Simulation summary

According to harmonic transition-state theory on RPBE//rev-vdW-DF2, the reaction Ir(Me-amd)(CO)2* → Ir(Me-amd)(CO)* + CO* on Ir(111) precovered with 5.0 C2H5 per nm² (1.61 nm² cell, Me-amd: N,N'-dimethylacetamidinate) (remark: may be too fast, as any rise to the separated fragments isn't counted; the reactant is unbound in this method, so this means little) has a log10(k$_f$/s⁻¹) at 200 °C of 9.0, a log10(k$_f$/s⁻¹) at 300 °C of 9.8 and a log10(k$_f$/s⁻¹) at 400 °C of 10.4. According to harmonic transition-state theory on r2SCAN+rVV10//rev-vdW-DF2, H$_2$O* dissociation to OH* and H* on the Rh(211) surface with 1.7 preadsorbed EtCp ligands per nm² (A = 1.78 nm²) (remark: the same calculation in rev-vdW-DF2 missed its lab check on clean surfaces' barriers; the slab's lower magnetic state isn't used) has a log10(k$_f$/s⁻¹) at 200 °C of 6.9, a log10(k$_f$/s⁻¹) at 300 °C of 7.9, a log10(k$_f$/s⁻¹) at 400 °C of 8.6 and a log10 of the reverse rate constant in s⁻¹ at 300 °C, per site at unit coverages of 2.8. At the harmonic transition-state theory on optB88-vdW//rev-vdW-DF2 level, the dissociation RhCl(CO)$_2$* → RhCl(CO)* + CO* on the Si-terminated RhSi(011) surface (MnP structure, axis setting b < a < c) precovered with 12.6 Si atoms per nm² (A = 1.58 nm²) (remark: the same calculation in rev-vdW-DF2 missed its lab check on clean surfaces' barriers; the surface itself rearranges; an adsorbed state may be short-lived; it may split as it lands; the search may have missed a lower arrangement of the layer; only an estimate, as no saddle converged; may be too fast, as any rise to the separated fragments isn't counted) shows a log10(k$_f$/s⁻¹) at 200 °C of 3.3, a log10(k$_f$/s⁻¹) at 300 °C of 5.1 and a log10(k$_f$/s⁻¹) at 400 °C of 6.4. At the harmonic transition-state theory on r2SCAN+rVV10//rev-vdW-DF2 level, the reaction CH3CH2OH* → CH3CHOH* + H* on Ru(0001) precovered with 1.9 chd per nm² (1.59 nm² cell, chd: 1,3-cyclohexadiene) (remark: the same calculation in rev-vdW-DF2 missed its lab check on clean surfaces' barriers) shows a log10(k$_f$/s⁻¹) at 200 °C of 6.2, a log10(k$_f$/s⁻¹) at 300 °C of 7.3, a log10(k$_f$/s⁻¹) at 400 °C of 8.0 and a log10 of the reverse rate constant in s⁻¹ at 300 °C, per site at unit coverages of 4.4. At the harmonic transition-state theory on RPBE//rev-vdW-DF2 level, the elementary step SiCl$_4$* → SiCl$_3$* + Cl* at the Si/Ti-terminated (0001) surface of Ti$_5$Si$_3$ (remark: the program warned about an electronic state; the barrier may be too low, as DFT didn't follow the whole path) shows a log10(k$_f$/s⁻¹) at 200 °C of 12.3, a log10(k$_f$/s⁻¹) at 300 °C of 12.3, a log10(k$_f$/s⁻¹) at 400 °C of 12.3, a log10 of the reverse rate constant in s⁻¹ at 300 °C, per site at unit coverages of -6.2 and a log10 of the reaction probability per incident gas molecule at 300 °C of 0.0. At the harmonic transition-state theory on r2SCAN+rVV10//rev-vdW-DF2 level, the reaction Co(CO)3(NO)* → Co(CO)2(NO)* + CO* on Al/Co-terminated CoAl(110) precovered with 3.3 C2H5 per nm² (0.91 nm² cell) (remark: the same calculation in rev-vdW-DF2 missed its lab check on clean surfaces' barriers; the energy of spin polarization is rev-vdW-DF2's; the saddle has no imaginary mode on a rigid slab; the slab's lower magnetic state isn't used; may be too fast, as any rise to the separated fragments isn't counted; further bonds break past the saddle) shows a log10(k$_f$/s⁻¹) at 200 °C of 9.8, a log10(k$_f$/s⁻¹) at 300 °C of 10.3 and a log10(k$_f$/s⁻¹) at 400 °C of 10.6. At the harmonic transition-state theory on optB88-vdW//rev-vdW-DF2 level, the reaction Mo(CH2CHCH2)Cp(CO)2* + O* → Mo(CH2CHCH)Cp(CO)2* + OH* on Mo(110) precovered with 9.1 O per nm² (1.75 nm² cell) (remark: the same calculation in rev-vdW-DF2 missed its lab check on clean surfaces' barriers; the layer rearranges into a higher form than its reference, and a lower one may exist; may be too fast, as any rise to the separated fragments isn't counted) shows a base-10 logarithm of the per-site forward rate constant in s⁻¹ at 200 °C and unit coverages of -3.6, a base-10 logarithm of the per-site forward rate constant in s⁻¹ at 300 °C and unit coverages of -0.7 and a base-10 logarithm of the per-site forward rate constant in s⁻¹ at 400 °C and unit coverages of 1.3. According to harmonic transition-state theory on optB88-vdW//rev-vdW-DF2, the reaction Al(CH3)2Cl* → Al(CH3)2* + Cl* on Al-terminated γ-TiAl(110) precovered with 6.6 I per nm² (A = 1.37 nm²) (remark: the same calculation in rev-vdW-DF2 missed its lab check on clean surfaces' barriers; the surface itself rearranges; the layer rearranges into a higher form than its reference, and a lower one may exist; an adsorbed state may be short-lived; may include a further rebuilding of the surface; may be too fast, as any rise to the separated fragments isn't counted) has a log10(k$_f$/s⁻¹) at 200 °C of 4.6, a log10(k$_f$/s⁻¹) at 300 °C of 5.9 and a log10(k$_f$/s⁻¹) at 400 °C of 6.8.